Simulation summary

Q: What does rev-vdW-DF2 give for solid Yb(C11H24N3)(C5H5)2 (C11H24N3 has SMILES CC(C)[N-]C(=NC(C)(C)C)NC(C)C) (molecular crystal, space group Pbca, 8 formula units per primitive cell)?
A: The average Yb–N bond length is 2.252 Å, the average Yb–C bond length is 2.622 Å, the min. intermol. C-H dist. is 2.69 Å, the shortest H···H contact between neighboring molecules is 2.13 Å and the shortest C···C contact between neighboring molecules is 3.49 Å.